First-principles data

RPBE ΔSCF on r²SCAN+rVV10 geometries predicts that an N atom (in C12H30MoN4; bonded to C and Mo, and to W of the surface; one of 2 alike) of reacted Mo(NtBu)2(NMe2)2 (split into C10H24MoN3 (on W) and C2H6N (on W)) on pristine W(110) (adsorbed at a surface density of 0.67 × 10¹⁴ per cm²) (remark: its lab check passed, but had no case like this; other products may be lower) has a N 1s core-level binding energy relative to E_F (calibrated against one experimental peak) of 396.96 eV.

hybrid DFT (HSE06) predicts that a substitutional vanadium impurity at the aluminum site in 2H-AlN (charge 0, spin 1, about C3v symmetry, nucleus: Al with 4 N at 1.88 to 1.90 Å, 3.12 Å from the atom with the most spin, mean of 3 alike) has a ²⁷Al C_Q of 1.90 MHz, an asymmetry of the EFG tensor of 0.47, a Voronoi spin population of the atom of 0.005 electrons, a N_s↑ − N_s↓ in the atom's PAW sphere of 0.001 electrons, a site-projected net spin of p character (PAW sphere) of 0.002 electrons and an integrated d spin density inside the atomic PAW sphere of 0.001 electrons.